First-principles data

With B3LYP-D4/C-PCM, we obtain for the aqueous-phase oxidation by the ClO⁻ anion of the Si-Si bond in SiH(OH)-Si on a silicon (100) surface modeled by an edge of a ten-atom silicon cage with H termination (3 extra explicit H2O, [etchant] = 1 M, multistep oxidation pathway) (remark: this method missed its lab check; only the oxidant's O transfer was searched, and its Cl transfer may be much faster) a Gibbs free energy rise ΔG (25 °C, between the two barrier-defining points of ωB97M-V) of 50.2 kJ/mol. Calculations on H<sub>3</sub>O⁺-promoted acid hydrolysis of the Si–N bond at the Si(NH<sub>2</sub>)<sub>2</sub>-NH unit of the silicon nitride model ring Si(NH<sub>2</sub>)<sub>2</sub>NH(SiH<sub>2</sub>NH)<sub>3</sub> in water (plus 3 explicit H2O, etchant conc. 1 M, proceeding associatively) with B3LYP-D4/C-PCM (remark: this method missed its lab check; probably overstates the barrier, as another protonated group would leave first; ωB97M-V's Si-N barriers are far below those from measured etch rates) yield a Gibbs free energy rise ΔG (25 °C, between the two barrier-defining points of ωB97M-V) of 70.2 kJ/mol. Calculations on the aqueous cleavage of the Si-C bond of SiF3-CH=CH2 (a cluster model of a low-k film, as made or after a plasma) by acid hydrolysis with H3O⁺ (plus 3 explicit H2O, etchant conc. 1 M, proceeding associatively) with B3LYP-D4/C-PCM (remark: this method missed its lab check; probably too high, as the hydronium must stay beside the bond) yield a Gibbs free energy rise ΔG (25 °C, between the two barrier-defining points of ωB97M-V) of 145.8 kJ/mol. With B3LYP-D4/C-PCM, we obtain for the splitting of the Ge-Ge bond by aqueous F⁻ in the Ge(GeH<sub>3</sub>)(OH)<sub>2</sub>-GeH<sub>3</sub> cluster representing germanium (plus 2 explicit H2O, etchant conc. 1 M, proceeding associatively) (remark: this method missed its lab check; ωB97M-V's barriers for Ge and SiGe are far above those from measured etch rates) a Gibbs free energy rise ΔG (25 °C, between the two barrier-defining points of ωB97M-V) of 113.5 kJ/mol. Calculations on the wet-etch step in which aqueous HF<sub>2</sub>⁻ breaks the Sn-O bond of the SnO<sub>2</sub> cluster model Sn(OH)<sub>3</sub>-OSn(OH)<sub>3</sub> (2 additional explicit waters, etchant concentration 1 mol/L, via initial coordination of the entering group to the metal) with B3LYP-D4/C-PCM (remark: this method missed its lab check; the metal has fewer neighbors than in many solids, so may react far more easily than its film; the metal may hold too few waters; ωB97M-V's barriers on metals are below measured ones; forms with a further bridge, which can be much lower, were left out) yield a Gibbs free energy rise ΔG (25 °C, between the two barrier-defining points of ωB97M-V) of 55.4 kJ/mol. Calculations on the reaction Si(OH)<sub>3</sub>-SiH<sub>2</sub>PH<sub>2</sub> + OH⁻ in water that cleaves the Si-Si bond (cluster model of P-doped silicon) (plus 3 explicit H2O, etchant conc. 1 M, proceeding associatively) with B3LYP-D4/C-PCM (remark: this method missed its lab check) yield a Gibbs free energy rise ΔG (25 °C, between the two barrier-defining points of ωB97M-V) of 66.1 kJ/mol. With B3LYP-D4/C-PCM, we obtain for H<sub>3</sub>O⁺-mediated Mo–O bond hydrolysis in MoO<sub>2</sub>(OH)–OMoO<sub>2</sub>OH (MoO<sub>3</sub> cluster model) in aqueous solution (hydrolysis in 1 M etchant with 6 extra explicit solvent waters) (remark: this method missed its lab check; the metal has fewer neighbors than in many solids, so may react far more easily than its film; the metal may hold too few waters; ωB97M-V's barriers on metals are below measured ones; forms with a further bridge, which can be much lower, were left out) a Gibbs free energy rise ΔG (25 °C, between the two barrier-defining points of ωB97M-V) of 43.2 kJ/mol. With B3LYP-D4/C-PCM, we obtain for the H<sub>3</sub>O⁺-assisted cleavage of the Si–N bond of Si(NHSiH<sub>3</sub>)<sub>2</sub>F-NHSiH<sub>3</sub> (a Si3N4 model cluster) by H<sub>3</sub>PO<sub>4</sub> in water (associative reaction path, 1 M etchant as a preformed complex, 3 added explicit waters) (remark: this method missed its lab check; ωB97M-V's Si-N barriers are far below those from measured etch rates) a Gibbs free energy rise ΔG (25 °C, between the two barrier-defining points of ωB97M-V) of 29.9 kJ/mol. With B3LYP-D4/C-PCM, we obtain for the aqueous oxidation of the Si-Si bond of SiHF-Si on an edge of a ten-atom cage cut from silicon and capped with H, as on a (100) face (a cluster model of silicon) by H2O2 with HCl (3 further explicit waters, etchant at 1 mol/L, its parts already together, one-step oxidation) (remark: this method missed its lab check) a Gibbs free energy rise ΔG (25 °C, between the two barrier-defining points of ωB97M-V) of 80.4 kJ/mol. With B3LYP-D4/C-PCM, we obtain for the wet-etch step in which H<sub>2</sub>O<sub>2</sub> cleaves the Sc-N bond of ScF<sub>2</sub>(H<sub>2</sub>O)-NHSc(OH)<sub>2</sub>(H<sub>2</sub>O), a cluster representing ScN, in water without breaking its own O-O bond (3 additional explicit waters, etchant concentration 1 mol/L, via initial coordination of the entering group to the metal) (remark: this method missed its lab check; the metal has fewer neighbors than in many solids, so may react far more easily than its film; the metal may hold too few waters; ωB97M-V's barriers on metals are below measured ones; forms with a further bridge, which can be much lower, were left out) a Gibbs free energy rise ΔG (25 °C, between the two barrier-defining points of ωB97M-V) of 45.2 kJ/mol. With B3LYP-D4/C-PCM, we obtain for the aqueous cleavage of the Ge-H bond of GeH2(GeH3)-H (a cluster model of germanium) by acid hydrolysis with H3O⁺ (adduct-free direct pathway, 1 M etchant, 3 added explicit waters) (remark: this method missed its lab check; ωB97M-V's barriers for Ge and SiGe are far above those from measured etch rates) a Gibbs free energy rise ΔG (25 °C, between the two barrier-defining points of ωB97M-V) of 143.5 kJ/mol. Calculations on the reaction of HCl with the tin silicate model compound SnF<sub>3</sub>-OSi(OH)<sub>3</sub> to break the Sn–O bond under aqueous conditions (3 additional explicit water molecules, 1 M preassociated etchant, incoming ligand binds to the metal first) with B3LYP-D4/C-PCM (remark: this method missed its lab check; the metal has fewer neighbors than in many solids, so may react far more easily than its film; the metal may hold too few waters; ωB97M-V's barriers on metals are below measured ones; forms with a further bridge, which can be much lower, were left out) yield a Gibbs free energy rise ΔG (25 °C, between the two barrier-defining points of ωB97M-V) of 61.4 kJ/mol.